DFT results

hexagonal Cs$_{12}$O$_3$Cl$_5$ (No. 189) by r2SCAN+rVV10 -> net spin moment 0.04 μB/atom
orthorhombic RbNaMo$_3$O$_{10}$ (No. 62) by DFT (r2SCAN) -> 11 component of the elastic stiffness tensor in Voigt notation 32.5 GPa, 12 component of the elastic stiffness tensor in Voigt notation 20.3 GPa, 13 component of the elastic stiffness tensor in Voigt notation 26.3 GPa, 22 component of the elastic stiffness tensor in Voigt notation 165 GPa, 23 component of the elastic stiffness tensor in Voigt notation 29.4 GPa, 33 component of the elastic stiffness tensor in Voigt notation 64.4 GPa